Simulation summary

Within SevenNet-l3i5 (machine-learned potential), SrMgGe [F-43m] (keeping the CaMgGe lattice) is found to have a shear modulus (VRH average) of 23.98 GPa, a VRH Young's modulus of 64.51 GPa, an elastic stiffness constant C11 of 107.3 GPa, an elastic stiffness constant C12 of 50.51 GPa, an elastic stiffness constant C44 of 21.41 GPa and a νH of 0.345.
GeSi3O8 [P2/m] (keeping the ZrSi3O8 lattice) was studied in PET-MAD-S 1.6+D3(BJ) (machine-learned potential), where its shear modulus (VRH average) equals 156.2 GPa, its VRH Young's modulus equals 361.6 GPa, its νH equals 0.157, its longitudinal sound speed in the polycrystalline material equals 9.317 km s⁻¹, its polycrystalline transverse sound velocity equals 5.941 km s⁻¹ and its θD from elastic constants equals 937.8 K.
Zr2PtZn [P4mm] was studied in MACE-MPA-0 (machine-learned potential), where its shear modulus (VRH average) equals 38.84 GPa, its VRH Young's modulus equals 105.7 GPa, its elastic stiffness constant C11 equals 164.6 GPa, its elastic stiffness constant C12 equals 105.7 GPa, its elastic stiffness constant C13 equals 112.9 GPa and its elastic stiffness constant C33 equals 142.5 GPa.
Within PET-MAD-S 1.6 (machine-learned potential), Zn6Sb3As [R-3m] is found to have a shear modulus (VRH average) of 15.40 GPa, a VRH Young's modulus of 42.33 GPa, an elastic stiffness constant C11 of 72.78 GPa, an elastic stiffness constant C12 of 42.97 GPa, an elastic stiffness constant C13 of 44.69 GPa and an elastic stiffness constant C33 of 100.1 GPa.